Compound & Symmetry & Functional & Result \\
\hline
AuGeBi & P3m1 & HSE & cell volume per atom 23.7 Å^3/atom \\
monoclinic Zr5Mo & No. 12 & PET-OMat-S (machine-learned potential) & ΔE_f 0.01 eV/atom \\